Calculated properties

Within HSE06, Tl2PbMo2O8 in R-3m is found to have a theoretical band gap of 4.34 eV.
Within r2SCAN, BaS in P63/mmc is found to have a hole mass in the heaviest direction of 1.73 mₑ, a holes' distance to the next band at their edge of 0.26 eV, an electrons' least distance to the next band, among the states near their edge of 0.15 eV and a holes' least distance to the next band, among the states near their edge of 0.12 eV.
BaNiP2 in Cmcm was studied in r²SCAN, from the Fermi surface, where its mean plasma frequency equals 0.34 eV.
Within at 0 K, r²SCAN, Rb2MoO2F4 in Ama2 is found to have a largest clamped Pockels coefficient r of 2.42 pm/V, a largest clamped n³r over the permittivity along the field of 1.46 pm/V and a clamped n³r in the best direction of 9.5 pm/V.
Within r2SCAN, LiBaSn2 in Cmcm is found to have a density of 5.38 g/cm³, an energy above competing phases of 25 meV/atom, a cohesive energy of 3.17 eV/atom and a states at Fermi level of 0.41 per eV per atom.
Within HSE06, Li8GeO6 in R-3 is found to have a theoretical least direct gap of 6.23 eV, a density of 3.13 g/cm³ and an energy above competing phases of 69 meV/atom.
Th2O2Te in I4/mmm was studied in r2SCAN, where its largest atomic moment equals 0.03 μB, its magnetisation equals 0.04 T and its size of the spin polarisation at Fermi level equals 60 %.
PbZrCl2 in P-3m1 was studied in r²SCAN+rVV10, where its net moment equals 0.00 μB/atom.
LiPdH in Pmmm was studied in r2SCAN, where its energy of formation equals -0.38 eV/atom.
Within r2SCAN, ordered Rb0.25K0.75Te in P-6m2 is found to have a volume of 44.5 Å³/atom.
Within PBEsol, PtOsO4 in Cmmm is found to have an energy of formation of -0.80 eV/atom.
La2MgCu2 in Cmmm (wavelength: 633, thickness: 10) was studied in r2SCAN, where its chroma C* equals 10, its share of sunlight that a flat surface absorbs equals 37 %, its transmittance of daylight through a film 10 nm thick equals 35 %, its width of the hyperbolic range of photon energy equals 0.00 eV and its contrast of the reflectance between polarisations at 633 nm equals 7 points.
Tl2CdSe2 in Pmc2_1 was studied in r²SCAN+rVV10, where its theoretical band gap equals 0.62 eV.
AgSbI4 in C2/m was studied in a calculation of effective masses (r²SCAN on HSE06+D3's structure, without spin-orbit coupling), where its mean hole mass equals 1.07 mₑ, its density-of-states mass of the electrons equals 1.34 mₑ, its electron mass in the lightest direction equals 0.23 mₑ, its electron mass in the heaviest direction equals 2.18 mₑ, its electrons' distance to the next band at their edge equals 0.53 eV and its density-of-states mass of the holes equals 2.80 mₑ.
Within r²SCAN, for the best-conducting or the mean polarisation, Li2In3 in R-3m is found to have an energy of the lowest plasmon for the best-conducting or the mean polarisation of 11.10 eV.
HfBeB in P-6m2 was studied in r²SCAN+rVV10, where its net moment equals 0.00 μB/atom.